DFT results

DFT (r2SCAN) gives SrNaSbCl6 in P312, no. 149 a hole mass (harmonic mean over directions) of 1.315 m_e, a shear modulus (Hill average) of 7.95 GPa, a Young's modulus (Hill average) of 21.02 GPa, an elastic constant C11 of 35.36 GPa and an elastic constant C12 of 19.53 GPa.
DFT-PBEsol predicts that La2SrTe2F4 in I4/mmm, no. 139 has a hole mass (harmonic mean over directions) of 0.413 m_e, a shear modulus (Hill average) of 40.42 GPa, a Young's modulus (Hill average) of 102.7 GPa, an elastic constant C11 of 125.4 GPa and an elastic constant C12 of 52.88 GPa.
DFT (LDA) gives Be4CsAs3 in P4/mmm, no. 123 a hole mass (harmonic mean over directions) of 0.238 m_e.
DFT (r2SCAN) gives Sn3GeO8 in Pmmm (-0.5% biaxial strain in the (010) plane) a hole mass (harmonic mean over directions) of 1.550 m_e, an energy relative to the unstrained cell of 1.170 meV/atom and a mean in-plane stress, positive in tension of -2.785 GPa.
rev-vdW-DF2 gives CdGeBr4 in C2/m, no. 12 (remark: doubtful) a hole mass (harmonic mean over directions) of 1.274 m_e.
DFT (r2SCAN) predicts that Y2In2B3N7 in Imm2, no. 44 has a hole mass (harmonic mean over directions) of 0.601 m_e.
DFT-PBEsol gives AgInSe2 in P42/m (-0.5% uniaxial strain along [100]) (remark: doubtful) a hole mass (harmonic mean over directions) of 0.744 m_e.
r2SCAN+SOC predicts that Pb2KRbAs2 in P3m1, no. 156 has a hole mass (harmonic mean over directions) of 0.247 m_e.
vdW-DF-cx predicts that Tl2CaSe2O8 in R-3m, no. 166 (remark: doubtful) has a hole mass (harmonic mean over directions) of 2.318 m_e.
DFT (r2SCAN) predicts that indium orthophosphate in P6222, no. 180 (remark: doubtful) has a hole mass (harmonic mean over directions) of 3.805 m_e.
DFT (r2SCAN) predicts that Sr2CdO3 in C2/c, no. 15 (remark: doubtful) has a hole mass (harmonic mean over directions) of 1.664 m_e.
DFT (LDA) predicts that Sn3CdO4 in P4mm, no. 99 (same cell size and shape as MgSn3O4) (remark: doubtful: the gap is so narrow that the bands may be inverted) has a hole mass (harmonic mean over directions) of 0.771 m_e.
r2SCAN+D4 predicts that C18H14N2S4 in P21/c, no. 14 (under biaxial strain of +1% in the (100) plane) (remark: doubtful) has a hole mass (harmonic mean over directions) of 5.492 m_e.
r2SCAN+SOC predicts that Au2RbPSe4 in I222, no. 23 has a hole mass (harmonic mean over directions) of 0.708 m_e.
SCAN+rVV10 gives Cu2MgSiSSe3 in Cm, no. 8 a hole mass (harmonic mean over directions) of 0.518 m_e.
PBEsol+D3(BJ) predicts that zinc indium selenide in P-42m, no. 111 has a hole mass (harmonic mean over directions) of 0.263 m_e.
GLLB-SC predicts that AlGa2P3 in Cm, no. 8 (pressure: 1 GPa) has a hole mass (harmonic mean over directions) of 0.360 m_e.
DFT (r2SCAN) gives Pb5S2SeTe2 in I4mm (+2.4% biaxial strain in the (110) plane) a hole mass (harmonic mean over directions) of 0.438 m_e, an energy relative to the unstrained cell of 9.632 meV/atom and a mean in-plane stress, positive in tension of 1.956 GPa.
r2SCAN+rVV10 predicts that C20H18 in C2 (+3.6% biaxial strain in the (001) plane, other dimensions held) has a hole mass (harmonic mean over directions) of 3.427 m_e, an energy relative to the unstrained cell of 1.305 meV/atom and a mean in-plane stress, positive in tension of 0.594 GPa.
MS2 predicts that WSnO5 in C2, no. 5 (ε = +3% along [010], all other strain components zero) (remark: doubtful) has a hole mass (harmonic mean over directions) of 3.260 m_e.
BEEF-vdW gives rubidium calcium trichloride in P4/mbm, no. 127 (same cell size and shape as RbSrCl3) (remark: doubtful) a hole mass (harmonic mean over directions) of 2.296 m_e.
DFT (LDA) gives zinc-blende beryllium telluride (under biaxial strain of +1.6% in the (111) plane) a hole mass (harmonic mean over directions) of 0.291 m_e.
r2SCAN+D3(BJ) gives CSe2 in P42/mnm (remark: doubtful) a hole mass (harmonic mean over directions) of 1.184 m_e.
DFT-PBEsol predicts that dipotassium monoxide in P42/mnm, no. 136 (remark: doubtful) has a hole mass (harmonic mean over directions) of 3.786 m_e.
DFT (r2SCAN) gives In2AlAs3 in Imm2 a hole mass (harmonic mean over directions) of 0.135 m_e.
hybrid DFT (HSE06) predicts that Cd3Be2STe4 in Cm (+1.5% shear strain between [010] and [100]) (remark: doubtful) has a hole mass (harmonic mean over directions) of 0.322 m_e.
DFT (r2SCAN) predicts that TiSiC2 in Pmc21, no. 26 has a hole mass (harmonic mean over directions) of 0.535 m_e.
r2SCAN+rVV10 gives AgKGe2H6 in Pm, no. 6 a hole mass (harmonic mean over directions) of 0.678 m_e.
MS2 gives TaNb2BiO10 in Cm (at 8 GPa) a hole mass (harmonic mean over directions) of 1.892 m_e.
DFT-PBEsol predicts that Zn2Cd3S3Se2 in Imm2 has a hole mass (harmonic mean over directions) of 0.258 m_e.
DFT (LDA) predicts that C12H14N4O6Zn in P-1 (at 1 GPa) (remark: doubtful) has a hole mass (harmonic mean over directions) of 2.512 m_e.
DFT (r2SCAN) gives ZnBe4S5 in I-4m2, no. 119 a hole mass (harmonic mean over directions) of 0.550 m_e.